Simulation summary

With rev-vdW-DF2, we obtain for the band of the Si-O stretch of O bonded to Hf and Si (mixed with the bend of OH bonded to Hf and Si; one mode per cell) at the reacting site after the step O-HfCl3* + Me2NNH2 → O-HfCl2(NHNMe2)* + HCl (earlier: HfCl4 binds at O-H and loses Cl as HCl) on low-cristobalite SiO2(101) (single-silanol coverage: 4.9 nm⁻²) (1.6 nm² per periodic cell) (remark: such values missed their lab check in r2SCAN+rVV10; the product may have lower forms) a harmonic vibrational frequency of 1024 cm⁻¹.